Relaxed structures from a DFT study of Ru substituting for Co at the coincidence interface of B20 CoSi(001) with O-terminated α-quartz SiO2(0001)

They can include metastable forms and reference structures, such as a clean host or a free molecule. Learned potentials proposed many of the starting structures, and made any amorphous part.

A slab (Co80O84RuSi116, net moment 18.3 μB), relaxed in r2SCAN with the first 53 atoms held:
281
Lattice="8.7644 0 0 -4.3822 17.5288 0 0 0 35.24" pbc="T T F"
Si 1.779 1.91 15.223
Si 1.935 6.838 15.227
Si 5.923 9.866 15.174
Si 1.665 12.05 15.224
Si -2.712 14.77 15.237
Si 5.79 0.029 15.268
Si 5.902 5.007 15.296
O 5.599 11.293 15.894
O 2.257 5.487 15.989
O 2.32 0.68 16.086
O -2.026 13.551 16.119
O 5.605 1.396 16.151
O 0.958 2.953 16.174
O -3.425 15.816 16.23
O 1.158 16.252 16.186
O 5.63 6.295 16.271
O 6.083 8.739 16.335
O 1.351 13.187 16.349
O 1.503 8 16.36
O 1.635 10.843 16.373
O 6.093 3.86 16.478
Si -2.283 12.115 17.011
Si 5.41 2.585 17.376
Si 5.689 7.503 17.513
Co 2.191 9.478 17.699
Si 1.246 11.928 17.727
Si 1.324 3.064 17.773
Si 1.353 16.142 17.834
Si -3.097 16.15 17.826
Co 2.169 0.791 17.932
Co 6.529 5.221 17.875
Co 2.159 5.287 17.875
Si 1.224 7.343 17.906
Co -2.199 9.685 18.043
Co 2.145 14.01 18.05
Co 6.538 0.801 18.093
Co -2.212 14.024 18.121
Si -0.047 0.686 18.599
Si -0.047 5.081 18.567
Si -0.059 9.455 18.641
Si 4.325 13.792 18.649
Co 3.506 2.916 18.703
Si 4.292 5.077 18.677
Si 4.324 9.534 18.676
Co -0.844 11.763 18.687
Si 4.316 0.619 18.761
Co 7.871 2.94 18.836
Co -0.959 7.318 18.767
Co 3.523 7.393 18.766
Si -0.055 13.936 18.759
Co 3.342 11.687 18.855
Co -0.933 16.084 18.909
Co 3.48 16.097 18.883
O 3.842 3.491 6.536
O -0.758 5.767 6.502
O 3.687 8.116 6.611
O -0.444 11.12 6.56
O -0.391 16.176 6.608
O 7.129 1.283 6.724
O 3.472 12.953 6.708
O 6.383 2.269 7.753
O 1.079 4.443 7.756
O 1.139 9.522 7.784
O 2.354 15.028 7.891
O 2.38 5.022 8.035
Si -0.19 5.53 7.994
O 1.038 14.417 8.021
Si 3.524 3.779 8.1
Si 3.523 8.788 8.07
O 2.446 10.084 8.076
Si -0.081 10.649 8.059
Si 3.441 13.761 8.103
Si -0.117 15.637 8.1
Si 7.635 1.363 8.262
O 4.829 14.46 8.539
O 0.285 1.996 8.62
O 4.853 9.465 8.678
O 0.423 6.81 8.758
O -1.327 9.937 8.791
O -1.361 14.912 8.825
O 2.883 2.526 8.907
O 4.749 4.411 8.938
O 7.406 4.906 8.922
O 2.998 7.63 9.075
O 0.456 11.794 9.059
O 0.416 16.816 9.072
O 7.342 0.17 9.295
O 2.976 12.815 9.33
Si 6.135 9.559 9.646
Si -2.73 14.594 9.599
Si 1.5 2.196 9.67
Si 6.109 4.522 9.795
Si 1.607 7.197 9.773
Si 1.656 12.221 10.036
Si 1.653 17.111 10.053
O 6.427 8.147 10.384
O -2.52 13.22 10.43
O 1.636 0.838 10.511
O 6.427 3.104 10.525
O 1.099 8.461 10.643
O 1.168 3.407 10.687
O -3.1 15.752 10.662
O 1.889 5.975 10.79
O 5.813 10.652 10.801
O 2.117 15.766 10.813
O 2.127 10.934 10.896
O 5.864 5.636 10.95
O 5.54 0.687 11.129
O 1.072 13.332 11.067
Si -2.837 12.087 11.517
Si -2.987 17.119 11.492
Si 1.471 4.67 11.627
Si 6.085 7.11 11.56
Si 1.51 9.649 11.631
Si 5.985 2.116 11.729
Si 1.546 14.664 11.841
O 4.738 7.593 12.318
O 4.553 12.426 12.311
O 0.135 10.051 12.373
O 4.407 17.279 12.364
O 4.738 2.748 12.522
O 0.105 4.929 12.459
O -1.694 17.076 12.459
O 2.698 4.413 12.642
O -1.655 12.007 12.638
O 0.277 15.274 12.617
O 7.246 1.902 12.724
O -1.478 7.046 12.661
O 2.621 9.18 12.698
O 2.724 14.292 12.888
Si 8.182 0.795 13.449
Si 3.841 8.4 13.373
Si -0.636 11.012 13.386
Si -0.649 16.324 13.413
Si 3.781 3.596 13.492
Si -0.536 6.006 13.468
Si 3.833 13.282 13.465
O 0.702 1.518 14.086
O 0.283 17.454 14.11
O 0.656 6.79 14.221
O 4.749 9.493 14.164
O 0.44 11.907 14.207
O 4.719 4.654 14.304
O 4.942 14.136 14.267
O -1.428 10.051 14.431
O 3.052 2.635 14.541
O 3.242 7.378 14.458
O 3.066 12.246 14.476
O -1.494 15.45 14.474
O 7.266 0.055 14.584
O 7.303 5.211 14.551
Co 1.252 2.033 20.022
Si 6.476 4.248 20.006
Si 2.147 4.277 20.015
Co 5.62 6.395 20.033
Si 2.137 8.65 20.029
Co 1.223 10.752 19.995
Co 5.62 2.05 20.082
Co 1.255 6.404 20.055
Si 6.482 8.628 20.069
Co 5.625 10.807 20.118
Si -2.288 12.991 20.1
Si 2.11 13.036 20.117
Co -3.168 15.181 20.122
Si -2.281 17.412 20.116
Si 2.13 17.413 20.125
Co 1.237 15.189 20.172
Si 3.477 2.073 20.883
Si 7.875 2.07 20.899
Co 4.373 4.194 20.945
Si -0.892 6.44 20.858
Si 3.492 6.448 20.875
Si -0.913 10.831 20.863
Si 3.489 10.825 20.915
Si 3.489 15.205 20.948
Co 0.024 4.189 20.965
Co 0.009 8.586 20.968
Co 4.385 8.582 20.977
Co 0.008 12.947 21.003
Co 4.361 12.951 21.041
Si -0.918 15.204 20.972
Co 0.009 17.35 21.044
Co 4.375 17.356 21.033
Co 2.18 5.114 22.213
Co 6.567 5.114 22.179
Co -2.21 9.499 22.229
Co 2.181 9.522 22.214
Co 2.165 0.757 22.25
Co 6.568 0.763 22.263
Si 1.309 2.881 22.298
Si 5.669 2.892 22.284
Si 1.311 7.249 22.266
Si 5.695 7.25 22.276
Si 1.29 11.633 22.315
Si 5.7 11.642 22.339
Co -2.22 13.879 22.277
Co 2.19 13.884 22.285
Si -3.095 16.02 22.348
Si 1.294 16.031 22.376
Co 7.79 2.956 23.147
Si -0.073 5.084 23.084
Si 4.314 5.068 23.089
Co -0.938 7.313 23.126
Co 3.453 7.298 23.129
Si 4.33 9.446 23.122
Si -0.089 9.468 23.101
Si -0.079 13.841 23.14
Si -0.078 0.696 23.165
Si 4.273 0.69 23.171
Co 3.44 2.931 23.163
Co -0.933 11.679 23.184
Co 3.419 11.703 23.194
Si 4.321 13.836 23.184
Co -0.977 16.105 23.197
Co 3.423 16.065 23.205
Co 1.242 2.028 24.446
Co 5.602 2.016 24.402
Co 1.249 6.374 24.402
Co 5.637 6.372 24.409
Si 2.156 8.6 24.436
Co 1.283 10.72 24.422
Si 2.123 4.234 24.491
Si 6.512 4.26 24.524
Si 6.526 8.615 24.508
Co 5.637 10.752 24.471
Co 1.293 15.125 24.474
Co -3.15 15.16 24.506
Si -2.24 12.989 24.571
Si 2.14 12.964 24.636
Si -2.293 17.391 24.619
Si 2.106 17.395 24.582
Si -0.932 15.155 25.227
Si 3.48 2.074 25.339
Si 7.878 2.103 25.295
Co -0.007 4.235 25.328
Co 4.379 4.219 25.335
Si 3.526 6.434 25.308
Si -0.87 6.455 25.306
Co 4.402 8.535 25.337
Co 0.002 8.598 25.29
Co -0.04 13.029 25.327
Co 4.292 17.409 25.344
Si 3.515 10.817 25.357
Si -0.788 10.859 25.437
Co 4.408 12.934 25.403
Si 3.538 15.126 25.441
Co -0.018 17.337 25.45
Co 2.248 9.421 26.54
Co 6.466 1.008 26.625
Co 2.172 5.151 26.575
Co 6.561 5.199 26.613
Si 1.31 7.326 26.614
Co -2.172 9.499 26.612
Co 2.165 0.806 26.692
Co 2.135 13.693 26.844
Co -2.197 13.867 26.771
Co 2.135 16.283 26.754
Si 1.249 2.95 26.887
Si 5.668 7.287 26.942
Co 1.135 11.463 26.864
Si 5.733 11.586 26.937
Si 5.625 3.083 27.014
Co 0.201 15.132 27.119
Co 7.836 3.006 27.449
Ru -3.942 15.99 27.402
Si -0.131 0.831 27.46
Si 4.366 0.888 27.506
Co 3.432 3.018 27.47
Si 4.303 5.163 27.528
Co -0.83 7.348 27.49
Co 3.415 7.295 27.488
Si 4.378 9.418 27.523
Si -0.044 9.494 27.527
Co 3.486 11.543 27.505
Si -1.613 16.293 27.467
Si -0.071 5.085 27.582
Si -0.278 12.993 27.613
Si 4.415 13.592 27.639
Si 2.827 15.219 28.572
Si 1.584 6.363 28.741
Si 1.991 10.331 28.741

A slab (Co80O84RuSi116, net moment 17.8 μB), relaxed in r2SCAN with the first 53 atoms held:
281
Lattice="8.7644 0 0 -4.3822 17.5288 0 0 0 35.24" pbc="T T F"
Si 1.779 1.91 15.223
Si 1.935 6.838 15.227
Si 5.923 9.866 15.174
Si 1.665 12.05 15.224
Si -2.712 14.77 15.237
Si 5.79 0.029 15.268
Si 5.902 5.007 15.296
O 5.599 11.293 15.894
O 2.257 5.487 15.989
O 2.32 0.68 16.086
O -2.026 13.551 16.119
O 5.605 1.396 16.151
O 0.958 2.953 16.174
O -3.425 15.816 16.23
O 1.158 16.252 16.186
O 5.63 6.295 16.271
O 6.083 8.739 16.335
O 1.351 13.187 16.349
O 1.503 8 16.36
O 1.635 10.843 16.373
O 6.093 3.86 16.478
Si -2.283 12.115 17.011
Si 5.41 2.585 17.376
Si 5.689 7.503 17.513
Co 2.191 9.478 17.699
Si 1.246 11.928 17.727
Si 1.324 3.064 17.773
Si 1.353 16.142 17.834
Si -3.097 16.15 17.826
Co 2.169 0.791 17.932
Co 6.529 5.221 17.875
Co 2.159 5.287 17.875
Si 1.224 7.343 17.906
Co -2.199 9.685 18.043
Co 2.145 14.01 18.05
Co 6.538 0.801 18.093
Co -2.212 14.024 18.121
Si -0.047 0.686 18.599
Si -0.047 5.081 18.567
Si -0.059 9.455 18.641
Si 4.325 13.792 18.649
Co 3.506 2.916 18.703
Si 4.292 5.077 18.677
Si 4.324 9.534 18.676
Co -0.844 11.763 18.687
Si 4.316 0.619 18.761
Co 7.871 2.94 18.836
Co -0.959 7.318 18.767
Co 3.523 7.393 18.766
Si -0.055 13.936 18.759
Co 3.342 11.687 18.855
Co -0.933 16.084 18.909
Co 3.48 16.097 18.883
O 3.843 3.493 6.537
O -0.76 5.77 6.502
O 3.69 8.118 6.612
O -0.444 11.12 6.561
O -0.39 16.172 6.606
O 7.13 1.284 6.724
O 3.472 12.951 6.71
O 6.384 2.271 7.752
O 1.079 4.444 7.755
O 1.139 9.522 7.784
O 2.355 15.03 7.894
O 2.379 5.024 8.035
Si -0.19 5.531 7.994
O 1.039 14.418 8.018
Si 3.524 3.781 8.1
Si 3.524 8.789 8.071
O 2.447 10.085 8.075
Si -0.08 10.649 8.06
Si 3.442 13.761 8.104
Si -0.117 15.637 8.099
Si 7.635 1.364 8.263
O 4.829 14.461 8.539
O 0.285 1.996 8.621
O 4.853 9.466 8.68
O 0.422 6.81 8.76
O -1.326 9.938 8.792
O -1.361 14.913 8.825
O 2.882 2.528 8.907
O 4.748 4.413 8.94
O 7.405 4.907 8.921
O 2.998 7.631 9.074
O 0.457 11.795 9.058
O 0.415 16.817 9.072
O 7.341 0.172 9.296
O 2.976 12.816 9.331
Si 6.136 9.559 9.648
Si -2.73 14.595 9.6
Si 1.5 2.197 9.67
Si 6.109 4.523 9.796
Si 1.608 7.197 9.773
Si 1.656 12.221 10.036
Si 1.652 17.111 10.054
O 6.428 8.148 10.384
O -2.52 13.221 10.431
O 1.638 0.84 10.512
O 6.427 3.104 10.525
O 1.1 8.461 10.644
O 1.168 3.409 10.687
O -3.099 15.754 10.662
O 1.892 5.975 10.79
O 5.814 10.653 10.802
O 2.117 15.766 10.814
O 2.127 10.933 10.896
O 5.866 5.636 10.952
O 5.539 0.687 11.13
O 1.072 13.332 11.068
Si -2.837 12.088 11.517
Si -2.987 17.121 11.492
Si 1.47 4.672 11.627
Si 6.085 7.111 11.561
Si 1.509 9.65 11.632
Si 5.984 2.116 11.729
Si 1.546 14.664 11.841
O 4.735 7.595 12.315
O 4.553 12.427 12.31
O 0.133 10.053 12.371
O 4.405 17.281 12.362
O 4.736 2.749 12.52
O 0.103 4.933 12.456
O -1.695 17.076 12.46
O 2.694 4.413 12.645
O -1.656 12.009 12.639
O 0.276 15.274 12.616
O 7.244 1.903 12.726
O -1.481 7.049 12.664
O 2.619 9.181 12.7
O 2.724 14.293 12.889
Si 8.182 0.796 13.449
Si 3.84 8.4 13.373
Si -0.637 11.013 13.386
Si -0.649 16.324 13.413
Si 3.78 3.597 13.492
Si -0.537 6.007 13.468
Si 3.833 13.283 13.465
O 0.702 1.518 14.086
O 0.283 17.454 14.11
O 0.656 6.79 14.221
O 4.749 9.492 14.164
O 0.44 11.907 14.206
O 4.72 4.654 14.304
O 4.942 14.137 14.267
O -1.429 10.051 14.431
O 3.053 2.635 14.542
O 3.243 7.378 14.458
O 3.066 12.247 14.476
O -1.493 15.45 14.474
O 7.266 0.055 14.584
O 7.304 5.211 14.552
Co 1.251 2.034 20.025
Si 6.473 4.247 20.009
Si 2.146 4.275 20.019
Co 5.617 6.393 20.037
Si 2.135 8.647 20.026
Co 1.223 10.752 19.992
Co 5.619 2.05 20.088
Co 1.252 6.401 20.057
Si 6.479 8.625 20.069
Co 5.628 10.807 20.115
Si -2.284 12.99 20.097
Si 2.111 13.038 20.113
Co -3.166 15.181 20.121
Si -2.279 17.414 20.117
Si 2.131 17.415 20.126
Co 1.24 15.192 20.169
Si 3.474 2.075 20.887
Si 7.873 2.07 20.902
Si -0.896 6.437 20.861
Si 3.488 6.445 20.88
Si -0.913 10.83 20.861
Si 3.492 10.824 20.909
Si 3.492 15.208 20.946
Co 0.02 4.187 20.97
Co 4.37 4.194 20.952
Co 0.01 8.585 20.964
Co 4.381 8.578 20.976
Co 0.008 12.948 20.997
Co 4.365 12.951 21.034
Si -0.913 15.205 20.969
Co 0.01 17.353 21.044
Co 4.376 17.358 21.032
Co 2.172 5.112 22.22
Co 6.559 5.112 22.186
Co -2.214 9.495 22.225
Co 2.179 9.524 22.206
Co 2.164 0.759 22.254
Co 6.569 0.763 22.27
Si 1.305 2.881 22.308
Si 5.661 2.891 22.294
Si 1.306 7.244 22.268
Si 5.686 7.246 22.284
Si 1.295 11.639 22.303
Si 5.708 11.642 22.331
Co -2.21 13.877 22.271
Co 2.197 13.885 22.276
Si -3.089 16.021 22.342
Si 1.299 16.033 22.37
Si -0.078 5.081 23.091
Si 4.302 5.069 23.104
Co -0.942 7.305 23.125
Co 3.448 7.295 23.136
Si 4.328 9.447 23.117
Si -0.094 9.472 23.091
Si -0.067 13.837 23.138
Si -0.073 0.694 23.165
Si 4.268 0.692 23.175
Co 3.43 2.934 23.182
Co 7.784 2.953 23.157
Co -0.923 11.692 23.182
Co 3.422 11.707 23.176
Si 4.332 13.836 23.166
Co -0.968 16.101 23.188
Co 3.427 16.076 23.204
Co 5.593 2.011 24.415
Co 1.242 6.377 24.414
Co 5.621 6.374 24.429
Si 2.139 8.612 24.397
Co 1.27 10.745 24.406
Co 1.23 2.018 24.462
Si 2.114 4.239 24.515
Si 6.492 4.259 24.53
Si 6.515 8.616 24.486
Co 5.633 10.761 24.456
Co 1.298 15.128 24.469
Co -3.143 15.153 24.488
Si -2.223 12.992 24.572
Si 2.152 12.976 24.616
Si -2.29 17.379 24.615
Si 2.098 17.383 24.599
Si -0.916 15.147 25.21
Si 7.863 2.099 25.299
Co -0.023 4.233 25.337
Si -0.889 6.456 25.31
Co -0.012 8.599 25.269
Si 3.511 10.849 25.341
Si 3.462 2.07 25.353
Co 4.357 4.23 25.364
Si 3.517 6.451 25.359
Co 4.394 8.552 25.353
Si -0.762 10.88 25.442
Co 0.004 13.018 25.358
Co 4.417 12.951 25.383
Si 3.53 15.113 25.407
Co 4.303 17.38 25.359
Co -0.037 17.346 25.454
Co 2.187 9.464 26.455
Co 6.459 0.99 26.632
Co 2.141 5.159 26.612
Co 6.543 5.197 26.621
Si 1.284 7.328 26.584
Co -2.149 9.52 26.567
Co 2.123 0.781 26.708
Co 2.157 13.703 26.842
Co -2.193 13.921 26.768
Co 2.209 16.273 26.79
Si 1.232 2.952 26.91
Si 5.691 7.296 26.915
Si 5.769 11.645 26.896
Si 5.603 3.069 27.013
Co 1.143 11.432 27.046
Co 0.221 15.153 27.104
Co -3.917 16.021 27.325
Si -0.142 0.827 27.438
Co 7.81 2.984 27.442
Si 4.517 9.529 27.45
Si -1.639 16.275 27.388
Si 4.349 0.879 27.505
Co 3.411 2.996 27.477
Co -0.829 7.368 27.514
Si -0.069 9.511 27.502
Co 3.521 11.567 27.494
Si -0.121 5.046 27.591
Si 4.287 5.139 27.589
Si -0.278 13.034 27.645
Si 4.433 13.644 27.624
Ru 3.361 7.429 27.713
Si 2.859 15.178 28.608
Si 2.489 9.875 28.703
Si 1.288 6.484 28.785

A slab (Co80O84RuSi116, net moment 17.3 μB), relaxed in r2SCAN with the first 53 atoms held:
281
Lattice="8.7644 0 0 -4.3822 17.5288 0 0 0 35.24" pbc="T T F"
Si 1.779 1.91 15.223
Si 1.935 6.838 15.227
Si 5.923 9.866 15.174
Si 1.665 12.05 15.224
Si -2.712 14.77 15.237
Si 5.79 0.029 15.268
Si 5.902 5.007 15.296
O 5.599 11.293 15.894
O 2.257 5.487 15.989
O 2.32 0.68 16.086
O -2.026 13.551 16.119
O 5.605 1.396 16.151
O 0.958 2.953 16.174
O -3.425 15.816 16.23
O 1.158 16.252 16.186
O 5.63 6.295 16.271
O 6.083 8.739 16.335
O 1.351 13.187 16.349
O 1.503 8 16.36
O 1.635 10.843 16.373
O 6.093 3.86 16.478
Si -2.283 12.115 17.011
Si 5.41 2.585 17.376
Si 5.689 7.503 17.513
Co 2.191 9.478 17.699
Si 1.246 11.928 17.727
Si 1.324 3.064 17.773
Si 1.353 16.142 17.834
Si -3.097 16.15 17.826
Co 2.169 0.791 17.932
Co 6.529 5.221 17.875
Co 2.159 5.287 17.875
Si 1.224 7.343 17.906
Co -2.199 9.685 18.043
Co 2.145 14.01 18.05
Co 6.538 0.801 18.093
Co -2.212 14.024 18.121
Si -0.047 0.686 18.599
Si -0.047 5.081 18.567
Si -0.059 9.455 18.641
Si 4.325 13.792 18.649
Co 3.506 2.916 18.703
Si 4.292 5.077 18.677
Si 4.324 9.534 18.676
Co -0.844 11.763 18.687
Si 4.316 0.619 18.761
Co 7.871 2.94 18.836
Co -0.959 7.318 18.767
Co 3.523 7.393 18.766
Si -0.055 13.936 18.759
Co 3.342 11.687 18.855
Co -0.933 16.084 18.909
Co 3.48 16.097 18.883
O 3.847 3.484 6.539
O -0.757 5.763 6.504
O 3.685 8.123 6.612
O -0.452 11.102 6.556
O -0.427 16.075 6.578
O 7.141 1.264 6.733
O 3.516 12.853 6.785
O 6.396 2.26 7.754
O 1.089 4.447 7.761
O 1.15 9.533 7.795
O 1.085 14.446 7.929
O 2.406 15.058 7.94
O 2.39 5.029 8.03
Si -0.181 5.533 7.994
Si 3.533 3.785 8.101
Si 3.532 8.798 8.072
O 2.458 10.098 8.079
Si -0.073 10.659 8.059
Si 3.467 13.76 8.116
Si -0.101 15.626 8.09
Si 7.651 1.362 8.269
O 4.855 14.473 8.535
O 0.3 2.001 8.616
O 4.87 9.466 8.671
O 0.432 6.817 8.752
O -1.31 9.955 8.814
O 2.894 2.538 8.918
O 4.762 4.421 8.931
O 7.418 4.911 8.929
O -1.334 14.921 8.853
O 0.47 11.823 9.034
O 0.45 16.811 9.043
O 3.005 7.642 9.077
O 7.364 0.179 9.315
O 2.987 12.825 9.348
Si -2.714 14.597 9.607
Si 1.509 2.198 9.674
Si 6.143 9.565 9.651
Si 6.117 4.528 9.797
Si 1.616 7.197 9.771
Si 1.658 12.227 10.035
Si 1.665 17.112 10.05
O 6.434 8.152 10.387
O -2.513 13.219 10.431
O 1.645 0.833 10.505
O 6.429 3.109 10.526
O 1.17 3.399 10.699
O 1.103 8.45 10.655
O -3.094 15.749 10.673
O 1.9 5.965 10.776
O 5.806 10.653 10.806
O 2.119 15.774 10.827
O 2.113 10.932 10.89
O 5.867 5.642 10.951
O 5.531 0.692 11.114
O 1.071 13.339 11.065
Si -2.839 12.089 11.519
Si -2.985 17.123 11.494
Si 1.471 4.673 11.627
Si 6.083 7.116 11.562
Si 1.505 9.648 11.634
Si 5.978 2.117 11.724
Si 1.543 14.667 11.845
O 4.729 7.6 12.309
O 4.55 12.433 12.308
O 0.1 4.945 12.447
O 0.127 10.051 12.37
O 4.406 17.286 12.36
O 4.729 2.752 12.512
O -1.696 17.084 12.466
O -1.659 12.008 12.643
O 0.27 15.273 12.617
O 7.234 1.899 12.725
O 2.69 4.42 12.652
O -1.489 7.054 12.672
O 2.618 9.193 12.705
O 2.717 14.292 12.896
Si 8.179 0.798 13.448
Si 3.838 8.404 13.372
Si -0.638 11.012 13.387
Si -0.651 16.327 13.415
Si 3.778 3.598 13.491
Si -0.539 6.011 13.468
Si 3.831 13.284 13.467
O 0.698 1.522 14.087
O 0.285 17.455 14.109
O 0.654 6.791 14.223
O 4.75 9.492 14.163
O 0.442 11.906 14.204
O 4.72 4.652 14.304
O 4.941 14.137 14.267
O -1.427 10.051 14.434
O 3.053 2.633 14.54
O 3.24 7.379 14.455
O 3.068 12.246 14.478
O -1.494 15.452 14.476
O 7.267 0.055 14.584
O 7.304 5.209 14.551
Co 1.253 2.032 20.022
Si 6.476 4.245 20.005
Si 2.145 4.276 20.015
Co 1.257 6.411 20.047
Co 5.621 6.395 20.029
Si 2.136 8.65 20.027
Co 1.222 10.752 19.994
Co 5.622 2.048 20.087
Si 6.482 8.629 20.066
Co 5.625 10.806 20.119
Si -2.286 12.99 20.099
Si 2.11 13.037 20.116
Co -3.167 15.178 20.126
Si -2.277 17.413 20.123
Si 2.13 17.412 20.128
Co 1.237 15.188 20.174
Si 3.476 2.07 20.886
Si 7.877 2.068 20.901
Co 4.373 4.192 20.943
Si -0.889 6.438 20.854
Si 3.491 6.446 20.866
Si -0.912 10.832 20.863
Si 3.487 10.825 20.915
Co 0.021 4.186 20.963
Co 0.006 8.591 20.965
Co 4.385 8.583 20.975
Co 0.01 12.944 21.003
Co 4.362 12.95 21.038
Si -0.915 15.207 20.976
Si 3.489 15.207 20.951
Co 0.013 17.354 21.05
Co 4.377 17.354 21.038
Co 2.184 5.118 22.213
Co 6.565 5.113 22.175
Co -2.205 9.502 22.227
Co 2.179 9.52 22.212
Co 2.16 0.758 22.261
Co 6.577 0.762 22.271
Si 1.307 2.878 22.3
Si 5.666 2.887 22.291
Si 1.31 7.253 22.253
Si 5.698 7.252 22.263
Si 1.288 11.628 22.32
Si 5.701 11.643 22.339
Co -2.22 13.874 22.272
Co 2.193 13.88 22.283
Si -3.093 16.021 22.354
Si 1.296 16.033 22.381
Si -0.075 5.085 23.074
Si 4.312 5.065 23.083
Co -0.938 7.32 23.12
Co 3.447 7.306 23.118
Si -0.085 9.464 23.11
Si 4.324 9.454 23.117
Si -0.075 13.831 23.139
Si -0.068 0.695 23.176
Si 4.268 0.695 23.189
Co 3.441 2.92 23.166
Co 7.794 2.952 23.151
Co -0.933 11.675 23.19
Co 3.417 11.698 23.194
Si 4.323 13.828 23.18
Co -0.979 16.087 23.194
Co 3.427 16.074 23.21
Co 5.626 2.033 24.419
Co 1.244 6.382 24.374
Co 5.63 6.386 24.39
Co 1.288 10.704 24.431
Co 1.23 2.029 24.468
Si 2.114 4.236 24.451
Si 6.508 4.268 24.506
Si 2.147 8.585 24.459
Si 6.536 8.625 24.506
Co 5.633 10.753 24.467
Co -3.157 15.144 24.501
Co 1.305 15.109 24.471
Si 2.139 12.948 24.636
Si -2.248 12.98 24.579
Si -2.314 17.391 24.643
Si 2.153 17.412 24.606
Si -0.943 15.11 25.218
Si 7.869 2.121 25.318
Co 4.374 4.232 25.324
Co -0.01 4.255 25.319
Si -0.86 6.463 25.29
Si 3.517 6.461 25.283
Co 4.397 8.55 25.31
Co 0.022 8.576 25.311
Co -0.037 13.017 25.331
Si 3.451 2.117 25.376
Si -0.784 10.847 25.436
Si 3.501 10.796 25.372
Co 4.403 12.922 25.407
Si 3.531 15.108 25.424
Co 4.3 17.397 25.398
Ru -0.021 17.335 25.546
Co 2.151 5.186 26.489
Co 6.559 5.21 26.582
Co 2.226 9.377 26.588
Co -2.178 9.515 26.605
Co 6.483 1.042 26.71
Co 2.109 0.849 26.788
Co 2.157 13.695 26.83
Co -2.228 13.899 26.79
Co 2.223 16.28 26.801
Si 1.231 2.996 26.893
Si 1.26 7.276 26.88
Si 5.659 7.318 26.872
Co 1.125 11.454 26.867
Si 5.723 11.599 26.938
Si 5.625 3.111 26.979
Co 0.208 15.08 27.141
Co -0.917 7.361 27.435
Co -3.931 16.026 27.369
Si -1.64 16.279 27.381
Si -0.123 0.88 27.478
Co 7.841 3.083 27.465
Co 3.388 3.176 27.525
Si 4.418 5.218 27.463
Co 3.443 7.264 27.465
Si 4.37 9.413 27.524
Si -0.051 9.471 27.543
Co 3.475 11.538 27.506
Si 4.327 1.063 27.607
Si -0.045 5.193 27.578
Si -0.311 12.962 27.618
Si 4.407 13.616 27.642
Si 2.815 15.16 28.608
Si 2.434 5.509 28.769
Si 1.963 10.346 28.761
